{"compound": "orthorhombic Al2Ga2MgZnO8", "space_group": "#44", "method": "DFT (r2SCAN)", "energy relative to the composition-weighted average of AlGaZnO4 and AlGaMgO4 in their Imma forms [meV/atom]": -1.409}